{"compound": "tetragonal Hg2SSe", "space_group": "P-4m2, tetragonal", "method": "PBE", "remark": "doubtful", "enthalpy of formation [eV/atom]": -0.16}